Task: estimate the r²SCAN+rVV10 with HSE06 band edges result for trigonal SnS₂ (0001) on top of triclinic In₄Sn₃O₁₂ (01-1).
Answer: VBO (SnS₂ relative to In₄Sn₃O₁₂) 0.454 eV and CBO (SnS₂ relative to In₄Sn₃O₁₂) -0.0432 eV

Q: What does r²SCAN+rVV10 give for P21/c MoO2(10-1) on Pnma SnS(100)?
A: The closest atomic contact across the interface is 2.68 Å and the interface dipole is 1.48 eV.

Task: estimate the r²SCAN+rVV10 with HSE06 band edges result for tetragonal LaOF (100) on top of monoclinic Ga₂O₃ (100).
Answer: VBO (LaOF relative to Ga₂O₃) 0.547 eV and CBO (LaOF relative to Ga₂O₃) 2.77 eV

Task: estimate the r²SCAN+rVV10 result for cubic YPd₃ (100) deposited on tetragonal SnO (001) (remark: this method failed a lab check: work of separation).
Answer: work of separation per unit area 1.82 J/m^2

Q: What does r²SCAN with HSE06 band edges give for Hf₃Si₂/InAlAs₂ (110) (remark: this method failed a lab check: a barrier's change between two contacts on one III–V crystal; this method failed a lab check: a barrier's change between two nitrides or other such compounds on Si or Ge)?
A: The barrier height ΦBn is 0.781 eV and the barrier height ΦBp is 0.579 eV.

Task: estimate the r²SCAN+rVV10 with HSE06 band edges result for pyrochlore La₂Sn₂O₇ (100) on top of cubic GaP (100).
Answer: VBO (La₂Sn₂O₇ relative to GaP) -2.91 eV and CBO (La₂Sn₂O₇ relative to GaP) -0.685 eV

Task: estimate the r²SCAN+rVV10 result for P63/mmc Ti2AlN(0001) on P4/nmm SnO(001) (remark: this method failed a lab check: work of separation).
Answer: work of separation per unit area 1.79 J/m^2

Task: estimate the r²SCAN result for monoclinic Tl₃Sr₂YO₈ [P2₁/m].
Answer: mass density 8.06 g/cc, energy above the lowest-energy combination of other phases 11 meV per atom and E_coh 4.63 eV atom⁻¹

Q: What does HSE06 + spin-orbit coupling give for the GaSb₀.₃₁₂₅As₀.₆₈₇₅/Al₀.₉₃₇₅In₀.₀₆₂₅As heterojunction, strained to In₀.₀₃₅Al₀.₉₆₅As (001)?
A: The CBO (Al0.9375In0.0625As relative to GaSb0.3125As0.6875) is 0.104 eV, the VBO (GaSb0.3125As0.6875 relative to Al0.9375In0.0625As) is 0.974 eV, the theoretical bandgap of GaSb0.3125As0.6875 is 0.890 eV and the theoretical bandgap of Al0.9375In0.0625As is 1.97 eV.

Task: estimate the HSE06 + spin-orbit coupling result for the GaSb₀.₆₈₇₅P₀.₃₁₂₅/Sn₀.₁₂₅Ge₀.₈₇₅ heterojunction, strained to In₀.₃₅Ga₀.₆₅As (110).
Answer: VBO (GaSb0.6875P0.3125 relative to Sn0.125Ge0.875) -0.165 eV, theoretical bandgap of GaSb0.6875P0.3125 0.865 eV and theoretical bandgap of Sn0.125Ge0.875 0.115 eV

Task: estimate the r²SCAN+rVV10 result for cubic CaS (100) deposited on cubic Cu₃TaSe₄ (100).
Answer: closest atomic contact across the interface 2.19 Å

Q: What does r²SCAN+rVV10 give for bcc W (110) deposited on tetragonal TeO₂ (101) (remark: this method failed a lab check: work of separation)?
A: The work of separation per unit area is 3.32 J/m^2.

Task: estimate the r²SCAN+rVV10 with HSE06 band edges result for rhombohedral CdCl₂ (0001) on top of cubic BaSe (100), fit 2.
Answer: VBO (CdCl₂ relative to BaSe) -4.10 eV and CBO (CdCl₂ relative to BaSe) -1.90 eV

Task: estimate the r²SCAN+rVV10 with HSE06 band edges result for rock-salt LiF (100) on top of chalcopyrite MgGeP₂ (001).
Answer: VBO (LiF relative to MgGeP₂) -5.78 eV and CBO (LiF relative to MgGeP₂) 3.98 eV

Task: estimate the r²SCAN result for TaC/BeTe (110).
Answer: interfacial energy σ 1.50 J/m^2

Task: estimate the r²SCAN with hybrid band edges result for amorphous La0.6Si0.4O1.24N0.31 on 4H-SiC (remark: a learned potential made the glass; this method failed a lab check: barrier for electrons).
Answer: electron tunneling barrier 0.925 eV

Task: estimate the HSE result for tetragonal ordered In₀.₂₅Al₀.₇₅N [I-42m].
Answer: theoretical VBM–CBM gap 3.80 eV

Q: What does r²SCAN give for the interface between BaOs and a-HfSiO₄ (remark: a learned potential made the glass; this method failed a lab check: effective work function on HfO₂)?
A: The effective metal work function is 3.67 eV.

Task: estimate the r²SCAN+rVV10 result for Pnma SrHfO3(010) on P4mm PbTiO3(100).
Answer: work of separation per unit area 3.05 J/m^2, closest atomic contact across the interface 1.92 Å and interface dipole -2.32 eV

Task: estimate the r²SCAN+rVV10 result for hexagonal Re (0001) deposited on hexagonal Co (0001).
Answer: work of separation per unit area 4.86 J/m^2, closest atomic contact across the interface 2.44 Å and work function difference (Re minus Co) -0.225 eV

Task: estimate the r²SCAN+rVV10 with HSE06 band edges result for cubic GaP (110) on top of orthorhombic ScAlN₂ (010) [wurtzite (10-10)], fit 2.
Answer: VBO (GaP relative to ScAlN₂) 1.63 eV and CBO (GaP relative to ScAlN₂) -0.371 eV

Q: What does r²SCAN+rVV10 give for trigonal HfS₂ (0001) deposited on c-BN (110)?
A: The work of separation per unit area is 0.298 J/m^2, the closest atomic contact across the interface is 3.23 Å and the interface dipole is 0.0941 eV.

Task: estimate the r²SCAN result for ScZrTiRu3 [P4mm].
Answer: magnetic moment per atom 0.00 Bohr magnetons per atom

Q: What does r²SCAN+rVV10 give for trigonal Ge₂As₂Te₅ (0001) deposited on cubic CaO (100)?
A: The work of separation per unit area is 0.375 J/m^2, the closest atomic contact across the interface is 3.36 Å and the interface dipole is 0.356 eV.